HfO$_8$Si$_2$Zr (space group I$\bar{4}$m2) by HSE06@PBE → calculated smallest direct gap 7.204 eV
MoN$_3$W$_2$ (space group R3), (0001) plane strained biaxially by -1.6% by PBEsol → volume 11 Å³/atom
CaO$_6$Ru$_2$Ti (space group R32) by MACE-MPA-0 (machine-learned potential) → volume 11 Å³/atom
C$_2$GeLu$_6$Zn (space group P4/mmm) by PET-MAD-S 1.6 (machine-learned potential) → lowest optical phonon at the zone centre (negative if imaginary) 57.60 cm⁻¹
Y2AlCoO6 (space group P-6m2), on the lattice of Y2MnCoO6 by PBE → density of states within about 0.2 eV of the Fermi level 0.441 states/eV per atom, spin polarisation near the Fermi level -85.66 %, largest spin moment on one atom 1.641 μB
N$_6$Ti$_3$V$_2$Zr (space group Pmm2) by LDA → volume 9 Å³/atom
CdIMgP (space group P3m1) by r²SCAN+D3(BJ) → formation energy -0.6 eV/atom
I$_3$NiRb (space group P6$_3$/mmc) by PBEsol+U → largest spin moment on one atom 1.529 μB